Computed values

- an O vacancy in amorphous In-Ga-Zn oxide (In:Ga:Zn = 4:2:3), 168-atom sample no. 6: r2SCAN (remark: a learned potential made the glass; not checked against measurements; corrected for the glass's own relaxation) Em (long-range, from the deepest site), q = +2 1.34 eV
- cubic diamond (C), complex of a substitutional N dopant and a substitutional As dopant, in its lowest form at each charge: r2SCAN minimum principal component of the elastic dipole tensor, charge state +1, Fermi level at the valence band maximum (positive for expansion) 24.7 eV, intermediate principal value of the elastic dipole tensor (positive = expansive) for charge state +1, Fermi level at the VBM 29.8 eV, largest principal value of the elastic dipole tensor in charge state +1 with the Fermi level at the VBM (positive for lattice expansion) 52.3 eV